Simulation summary

B2GP-PLYP-D3(BJ)//ωB97X-D3(BJ) run on F-atom loss on electron ionization of gaseous CFCl (products: CCl⁺ + F + 2 e⁻) (remark: this method's mean absolute error is over its lab check's limit) finished: thermochemical threshold energy at 0 K = 13.73 eV
rev-vdW-DF2 run on Al(C2H5)* + H* → Al* + C2H6* on the Al-terminated Al3Ta(110) surface finished: Al-C distance in the transition state (breaking bond) = 2.26 Å, C-H distance in the transition state (forming bond) = 1.47 Å, magnitude of the transition state's imaginary frequency (rigid slab) = 1305 cm-1, zero-point correction to the forward barrier = -0.02 eV
r2SCAN run on RuSi (ruthenium monosilicide) (Pm-3m), unsupported (111) film with a thickness of 1.77 nm, made, conduction along [10-1] at 300 K, decomposed by atomic-sphere projection, 21 layers of atoms, each face ending in silicon finished: share of the ballistic conductance (layer 7 from the top, Si) = 2.2 %, share of the ballistic conductance (layer 8 from the top, Ru) = 6.7 %, share of the ballistic conductance (layer 9 from the top, Si) = 2.0 %, share of the ballistic conductance (layer 10 from the top, Ru) = 7.3 %, share of the ballistic conductance (layer 11 from the top, Si) = 2.0 %
B3LYP-D4/C-PCM with no outer waters run on [Cd(C2H8N2)(H2O)4]²⁺ in aqueous solution, octahedral, singlet, ligand bound by 2 amine N; ligand, in any protonation state: ethylenediamine finished: bond length from Cd to the ligand's amine N = 2.332 Å, shortest bond length from Cd to water = 2.366 Å, longest bond length from Cd to water = 2.409 Å
PBEsol run on the Σ51 (117)[1-10] symmetric tilt grain boundary in bcc W (remark: not checked against measurements) finished: work of separation = 5.86 J/m²
r2SCAN run on F occupying the oxygen site in amorphous 1:4:1 In-Ga-Zn oxide, charge -1, as a fluoride ion, with two electrons trapped near it, with F bonded to Ga at 1.93 Å, In at 2.24 Å, Zn at 2.32 Å (remark: a learned potential made the glass) finished: highest harmonic wavenumber of the defect's atoms, with the host held = 413 cm-1, Bader charge of that F = -0.80 e
r2SCAN+rVV10 run on coincidence interface of IrAl(110) with O-terminated α-quartz SiO2(0001), coincidence-site match of 10:6 surface cells, θ = 0°, SiO2 strain 1.4%, -0.6% (remark: the same calculation in r2SCAN missed its lab check; an idealized interface; a lower structure may exist; the partner has distorted; the bare oxygen-rich face may have a lower form) finished: work of adhesion = 5.55 J/m², work of separation (each face keeping its interfacial atoms) = 6.69 J/m²
PBEsol on HSE06 geometries run on SiO2 on the polar faces of 4H-SiC (model 4), C dangling bond (backed by three Si, a C adatom on the hollow site) (charge -1; 0.4 Å into the amorphous SiO2 from the interface at the Si face (0001) of 4H-SiC; nearest its centre are C at 0.0 Å, Si at 1.9 Å and Si at 1.9 Å) in a stack (remark: atoms' shifts narrowly missed their lab check; one small model of the interface) finished: initial-state C 1s binding-energy shift caused by the defect (one atom 0.0 Å from the defect's centre) = -1.42 eV, initial-state Si 2p binding-energy shift caused by the defect (mean over 2 atoms 1.9 Å from the defect's centre, the lower in value of 2 sorts there) = -0.89 eV, initial-state Si 2p binding-energy shift caused by the defect (one atom 1.9 Å from the defect's centre, the higher in value of 2 sorts there) = -0.84 eV, initial-state C 1s binding-energy shift caused by the defect (mean over 3 atoms 2.7 Å from the defect's centre) = -0.63 eV, initial-state O 1s binding-energy shift caused by the defect (mean over 2 atoms 3.3 Å from the defect's centre) = -0.55 eV, initial-state Si 2p binding-energy shift caused by the defect (one atom 3.6 Å from the defect's centre) = -0.48 eV
PBEsol ΔSCF on r2SCAN+rVV10 geometries run on bare Mo(110) slab, F atom (bonded to 3 Mo of the surface) of reacted CF2 (split into CF (on Mo) and F (on Mo)), surface coverage 0.89 nm⁻² (remark: its lab check passed, but had no case like this; other products may be lower) finished: core-level F 1s binding energy (from the Fermi level, calibrated to one measured line) = 684.72 eV
transition-state theory on r2SCAN+rVV10 (no better than guessing on published processes) run on clean (110) surface of tungsten in comparison with amorphous SiO2 bearing 4.1 OH per square nanometer, initial uptake of methoxo(methyl)bis(methylcyclopentadienyl)hafnium after the inhibitor (dimethylamino)trimethylsilane (100 Pa; a full layer wherever it stays), precursor pressure at the surface 10 Pa (remark: this method missed its lab check on sticking probabilities; first steps on ideal surfaces, not a film's selectivity; one patch of a glass that a learned potential made; the reference surface relaxed to a lower form; the slab has a lower form; this approach missed its lab check on selectivity; uptake on SiO2 is rough; uptake on W(110) is rough) finished: log10 of the uptake rate on W(110) over that on SiO2 (150 °C) = 28.4, log10 of the uptake rate on W(110) over that on SiO2 (250 °C) = 23.0
ωB97M-V//ωB97X-D3(BJ) run on gas-phase dissociative electron attachment e⁻ + BCl3(OMe2) → BCl3⁻ + Me2O (remark: not checked against measurements) finished: thermochemical threshold energy at 0 K = 0.14 eV
RPBE//r2SCAN+rVV10 run on AlN(10-10), outermost Al atoms each bonded to one NH2, outermost N atoms each bonded to one H, reaction N-AlCl2* + N2H4 → N-AlCl(NHNH2)* + HCl (co-reactant's ligand exchange; following N-H* + AlCl3 → N-AlCl2* + HCl; the grafted Al is bonded to one N and two NH2 of the surface), surface cell area 0.93 nm² (remark: not checked against measurements) finished: adsorption energy before reaction (negative if bound) = 0.01 eV, reaction energy (from the separated reactants to the separated products) = 1.38 eV, reaction energy (from the separated reactants to the separated products, at the best site found) = 1.03 eV, reaction energy (from the separated reactants to the adsorbed products, before desorption) = 0.92 eV, desorption energy of the gaseous product = 0.46 eV
transition-state theory on ωB97M-V//r2SCAN+rVV10 run on amorphous SiO2 with 4.1×10¹⁴ OH/cm², reaction [C2H3O2]* + MoOF4 → F* + [C2H3O2]MoOF3 at a full inhibitor layer of acetic acid (bound by AcOH + OH* → C2H3O2* + H2O; 3.4 per nm²), at a gas pressure of 10 Pa, in a 1.45 nm² simulation cell (remark: not checked against measurements; one patch of a glass that a learned potential made; the slab has a lower form; with estimated vibrations) finished: Arrhenius activation energy of desorption of the gaseous product (400 °C) = 0.92 eV, log10 of the rate constant of desorption of the gaseous product in s⁻¹ (400 °C) = 12.4
HSE06 on r2SCAN geometries run on amorphous oxide with a metal composition of In:Ga:Zn = 1:2:1, Ga atom (bonded to 4 O; to 5 O without the defect; 2.94 Å from the defect) at interstitial H (charge +1; as a hydroxyl; nearest metals Zn at 2.4 Å, In at 2.6 Å, In at 2.6 Å, Ga at 2.9 Å and Ga at 3.0 Å) (remark: such values missed their lab check; a learned potential made the glass) finished: quadrupole coupling C_Q of ⁷¹Ga = 6.0 MHz
r2SCAN on r2SCAN+rVV10 geometries run on bare Rh(111), F atom (bonded to C; F-C 1.38 Å; one of 2 alike) of intact adsorbed hexafluorobutadiene, coverage 1.01 per nm² finished: Bader charge of F (ground state) = -0.64 e, Bader charge of F (with the core hole, counting its charge) = 0.03 e, adsorbate's gain of Bader electrons with the core hole (which overstates the charge transfer) = 0.79
scalar-relativistic r2SCAN run on aluminum–phosphorus neutral-atom pair in isolation, zero of energy at infinitely separated atoms, lowest electronic state obtained (remark: not checked against measurements) finished: interaction energy (0.125 Å apart) = 9978.1 eV, interaction energy (0.15 Å apart) = 7340.6 eV, interaction energy (0.2 Å apart) = 4299.1 eV, interaction energy (0.25 Å apart) = 2701.9 eV, interaction energy (0.3 Å apart) = 1805.7 eV, interaction energy (0.35 Å apart) = 1277.0 eV